DFT-PBEsol run on TiFe2CaO6 [R3] finished: largest spin moment on one atom = 3.592 μB
DFT-r2SCAN run on IrPt3Si4 [Cm], -1% uniaxial deformation along [001] finished: lattice constant a = 11.05 Å, lattice constant b = 7.215 Å, lattice constant c = 5.929 Å, density = 12.50 g/cm³, mean distance to the nearest neighbour = 2.406 Å, shortest distance from Pt to its first shell of neighbours = 2.408 Å
DFT-PBEsol run on NiAs-type SnCu [P63/mmc], +1% uniaxial strain along [0001] finished: density of states within about 0.2 eV of the Fermi level = 0.318 states/eV per atom, mean Fermi velocity = 11.20 10⁵ m/s, energy relative to the unstrained cell = 0.958 meV/atom, uniaxial stress, positive in tension = 1.531 GPa
DFT-PBE run on Sn3SiO8 [P3m1] finished: volume = 25.9 Å³ per atom
DFT-PBEsol run on ScInGa2O6 [P-3m1] finished: elastic Debye temperature = 552.5 K
r²SCAN+rVV10 run on HfCrN2 [P-6m2] (remark: doubtful) finished: density of states within about 0.2 eV of the Fermi level = 0.343 states/eV per atom
PET-OMat-S (machine-learned potential) run on ordered Mg0.5Zn0.5SnO3 [R3], biaxially strained by -2% in the (0001) plane finished: volume = 11.6 Å³ per atom
optB86b-vdW run on PtHfS2Te2, ultrathin sheet, ΔL/L_0 = +3% along the in-plane direction orthogonal to a shortest lattice vector, other dimensions clamped finished: energy relative to the unstrained cell = 3.186 meV/atom, uniaxial stress, positive in tension = 0.953 N/m
DFT-r2SCAN run on LaY [P3m1], +2.25% shear strain between [1-100] and [11-20] finished: density of states within about 0.2 eV of the Fermi level = 1.494 states/eV per atom, energy relative to the unstrained cell = 0.781 meV/atom, shear stress = 0.332 GPa
PET-OMAD-S (machine-learned potential) run on Al3Ti2C4 [P6_3/mmc] finished: energy of formation = -0.44 eV per atom
SevenNet-l3i5 (machine-learned potential) run on Ti3HfSe5O3 [Pmm2] finished: energy of formation = -1.69 eV per atom
PET-OMat-S (machine-learned potential) run on NiRuSi4 [R-3m], at p = 12 GPa finished: volume = 13.4 Å³ per atom
DFT-PBE run on NaCl-type hafnium(IV) carbide, biaxially strained by -1% in the (001) plane finished: density of states within about 0.2 eV of the Fermi level = 0.137 states/eV per atom, energy relative to the unstrained cell = 4.550 meV/atom, mean in-plane stress, positive in tension = -6.016 GPa
DFT-PBE run on TiZnCTe [R3m] finished: density = 5.293 g/cm³, mean distance to the nearest neighbour = 2.140 Å, lattice constant a = 3.756 Å, lattice constant c = 19.48 Å, mean distance from the Te site to its 4 nearest neighbours = 2.730 Å
WC run on CoMo [R-3m], biaxially strained by +1.5% in the (0001) plane finished: net moment = 0.00 μB per atom
DFT-PBE run on Ba2HfTiSe6 [P-3m1], +3% uniaxial strain along [0001] finished: density of states within about 0.2 eV of the Fermi level = 0.249 states/eV per atom
DFT-HSE06 run on zinc silicon nitride [R3m], biaxially strained by -1.5% in the (10-10) plane finished: theoretical band gap = 1.95 eV
DFT-PBEsol run on MgP2SnS6, ultrathin sheet, biaxial strain ε_∥ = +0.8% finished: electron affinity = 3.93 eV
PBE+U run on Fe4SbB3O10 [Cm] finished: theoretical gap between filled and empty bands at the mesh's k-points, which can be wider than the band gap (0 if under 0.1 eV) = 3.00 eV
PET-OMat-S (machine-learned potential) run on SmLa [R-3m], +1.5% uniaxial strain along [1-100], other dimensions held finished: energy relative to the unstrained cell = 1.221 meV/atom, uniaxial stress, positive in tension = 0.731 GPa
DFT-PBEsol run on tantalum monoarsenide [I4_1md], biaxially strained by +1.5% in the (110) plane finished: volume = 17.5 Å³ per atom
PBE+U run on Ga7Cu4Eu3 [C2/m] finished: net moment = 1.53 μB per atom
DFT (LDA) run on Ag2CuSn [P3m1], at 4 GPa (remark: doubtful) finished: density of states within about 0.4 eV of the Fermi level = 0.310 states/eV per atom
PBE0@PBE run on AlB3N3P [Pmm2] finished: theoretical band gap = 3.07 eV